Formula & Symmetry & System & experiment & Method & Remark & Result \\
\hline
As$_{3}$B$_{2}$In & P$\bar{3}$m1 & 4.5 GPa & - & r2SCAN & - & electronic density of states near the Fermi level (within about 0.4 eV) 0.339 states/eV per atom \\
MnO$_{4}$V & P2$_{1}$/c & +2.4% (010) biaxial strain & - & rSCAN & - & electronic density of states near the Fermi level (within about 0.4 eV) 0.230 states/eV per atom; electron spin polarization in an energy window around E$_{F}$ 99.29 %; maximum local spin moment 3.235 μ_B \\
Si$_{11}$Sn & C222 & 6 GPa & - & GFN1-xTB (tight binding) & - & electronic density of states near the Fermi level (within about 0.4 eV) 0.492 states/eV per atom \\
N$_{4}$TaTi$_{2}$W & P3m1 & [0001] axis strained uniaxially by +1.6% & - & vdW-DF-cx & - & electronic density of states near the Fermi level (within about 0.4 eV) 0.399 states/eV per atom \\
AsBi$_{2}$ClSc$_{2}$ & P3m1 & - & - & LDA & - & electronic density of states near the Fermi level (within about 0.4 eV) 0.762 states/eV per atom \\
Au$_{4}$Cr & I4/m & non-spin-polarized & - & rSCAN & doubtful & electronic density of states near the Fermi level (within about 0.4 eV) 1.367 states/eV per atom \\
NaSn$_{2}$ & Fd$\bar{3}$m & - & - & PBEsol & doubtful & electronic density of states near the Fermi level (within about 0.4 eV) 0.566 states/eV per atom \\
Au$_{5}$CuSn$_{6}$ & P$\bar{3}$m1 & +1.6% (0001) biaxial strain & - & PBEsol & - & electronic density of states near the Fermi level (within about 0.4 eV) 0.345 states/eV per atom; strain energy 5.701 meV atom⁻¹; average in-plane stress (σ$_{xx}$ + σ$_{yy}$)/2 (tensile > 0) 2.494 GPa \\
Ir$_{5}$Sn$_{7}$ & I4mm & -3% (001) biaxial strain & - & WC & doubtful & electronic density of states near the Fermi level (within about 0.4 eV) 0.329 states/eV per atom \\
V2Sn2S7Se & Cm & no spin & - & rSCAN & - & electronic density of states near the Fermi level (within about 0.4 eV) 0.501 states/eV per atom \\
C$_{2}$TaTi & P4/mmm & - & - & RPBE & - & electronic density of states near the Fermi level (within about 0.4 eV) 0.286 states/eV per atom \\
C$_{5}$Ge$_{4}$Si$_{5}$ & Cm & uniaxial strain ∥ [100]: -3.6%, transverse dimensions constant & - & r2SCAN & - & electronic density of states near the Fermi level (within about 0.4 eV) 0.090 states/eV per atom; strain energy 15.93 meV atom⁻¹; σ (uniaxial, tension positive) -10.59 GPa \\
CP$_{2}$Th & R$\bar{3}$m & - & - & r2SCAN & - & electronic density of states near the Fermi level (within about 0.4 eV) 0.440 states/eV per atom \\
CoFeMnNi$_{9}$ & P4mm & - & - & PBEsol & - & electronic density of states near the Fermi level (within about 0.4 eV) 1.086 states/eV per atom; electron spin polarization in an energy window around E$_{F}$ -47.09 %; maximum local spin moment 3.215 μ_B \\
W$_{2}$TaReS$_{8}$ & P-6m2, hexagonal & -1% uniaxial strain along [11-20] & - & r²SCAN+D3(BJ) & - & electronic density of states near the Fermi level (within about 0.4 eV) 0.313 states/eV per atom; electron spin polarization in an energy window around E$_{F}$ 21.38 %; maximum local spin moment 0.473 μ_B; strain energy 0.852 meV atom⁻¹; σ (uniaxial, tension positive) -1.482 GPa \\
VTaGe4 & Pmc21 & +1% uniaxial strain along [001] & - & PBEsol & - & electronic density of states near the Fermi level (within about 0.4 eV) 0.565 states/eV per atom; strain energy 0.820 meV atom⁻¹; σ (uniaxial, tension positive) 1.897 GPa \\
orthorhombic PdSe2 & Pbca & - & - & optB88-vdW & - & electronic density of states near the Fermi level (within about 0.4 eV) 0.590 states/eV per atom \\
NiAs-type CrSb & P6$_{3}$/mmc & antiferromagnetic order between adjacent (10$\bar{1}$0) planes & CrSb (P63/mmc): ordered moment = 2.7 μB (for Cr, 298 K, neutron diffraction) & PBE & - & electronic density of states near the Fermi level (within about 0.4 eV) 0.685 states/eV per atom; maximum local spin moment 2.672 μ_B; energy relative to the FM-initialized state 92.43 meV per Cr atom \\
C$_{3}$Mo$_{2}$N$_{4}$Ti$_{5}$ & Cm & +1.5% (001) biaxial strain & - & PBE & - & electronic density of states near the Fermi level (within about 0.4 eV) 0.426 states/eV per atom \\
C$_{4}$Si$_{2}$TaZr$_{5}$ & P$\bar{3}$m1 & constrained to the TaTi$_{5}$C$_{4}$Si$_{2}$ lattice & - & LAK & - & electronic density of states near the Fermi level (within about 0.4 eV) 0.241 states/eV per atom \\
ordered Zr$_{0.5}$Ti$_{0.5}$TaIr$_{2}$Si$_{2}$ & Pm & -3% biaxial strain parallel to (001), zero out-of-plane strain & - & PBE & - & electronic density of states near the Fermi level (within about 0.4 eV) 0.484 states/eV per atom; strain energy 48.79 meV atom⁻¹; average in-plane stress (σ$_{xx}$ + σ$_{yy}$)/2 (tensile > 0) -18.29 GPa \\
C$_{5}$Ge$_{3}$Si$_{4}$Sn$_{4}$ & P3m1 & 3 GPa & - & LDA & - & electronic density of states near the Fermi level (within about 0.4 eV) 0.162 states/eV per atom \\
Mg$_{2}$Pt & P6$_{2}$22 & +2% (10$\bar{1}$0) biaxial strain & - & WC & - & electronic density of states near the Fermi level (within about 0.4 eV) 0.347 states/eV per atom \\
N$_{7}$Ru$_{6}$Ta & R$\bar{3}$ & constrained to the TaNb$_{6}$N$_{7}$ lattice & - & PBEsol & doubtful: the average over energy may be far from the value at the Fermi level itself, and can even change the other way & electronic density of states near the Fermi level (within about 0.4 eV) 0.481 states/eV per atom \\
CoTe2 & Pa-3 & - & - & LDA & - & electronic density of states near the Fermi level (within about 0.4 eV) 0.714 states/eV per atom \\
AlCr$_{2}$N$_{3}$Ti$_{2}$ & P6$_{3}$mc & - & - & optB88-vdW & - & electronic density of states near the Fermi level (within about 0.4 eV) 0.474 states/eV per atom; electron spin polarization in an energy window around E$_{F}$ 13.63 %; maximum local spin moment 2.243 μ_B \\
ordered W$_{0.5}$Mo$_{0.5}$SeTe & P2$_{1}$/m & +0.8% (001) biaxial strain & - & PBE & - & electronic density of states near the Fermi level (within about 0.4 eV) 0.315 states/eV per atom \\
IrRu$_{6}$ & P$\bar{3}$m1 & 3 GPa & - & PW91 & - & electronic density of states near the Fermi level (within about 0.4 eV) 0.879 states/eV per atom \\
Hf$_{4}$MoSi$_{6}$Ta$_{5}$ & P3 & - & - & r2SCAN & doubtful: the average over energy may be far from the value at the Fermi level itself, and can even change the other way & electronic density of states near the Fermi level (within about 0.4 eV) 0.631 states/eV per atom \\
AuCu$_{5}$Sn$_{6}$ & P$\bar{3}$m1 & 8 GPa & - & optB88-vdW & - & electronic density of states near the Fermi level (within about 0.4 eV) 0.302 states/eV per atom \\
ordered Sn$_{0.5}$Si$_{4.5}$C & Cm & uniaxial strain ∥ [010]: -3%, transverse dimensions constant & - & PBEsol & - & electronic density of states near the Fermi level (within about 0.4 eV) 0.158 states/eV per atom; σ (uniaxial, tension positive) -4.904 GPa \\
Co$_{3}$Nb$_{2}$Ta & P4/mmm & non-spin-polarized & - & PBEsol & - & electronic density of states near the Fermi level (within about 0.4 eV) 1.074 states/eV per atom; total energy with respect to the ferromagnetically initialised solution -100.7 meV per Co atom \\